Interstitial Ge in diamond cubic Si (Fd-3m) (charge +1, spin 1/2, about C3v symmetry, nucleus: Si with 4 Si at 2.35 to 2.36 Å, 4.51 Å from the atom with the most spin, mean of 3 alike) was studied in DFT-HSE06 (remark: this charge is never the stable one; probably depends on the cell's size; the isotropic part lacks core polarization), where its isotropic ²⁹Si hyperfine coupling a equals -60.5 MHz and its axial ²⁹Si hyperfine coupling b (A∥ = a + 2b) equals -1.47 MHz.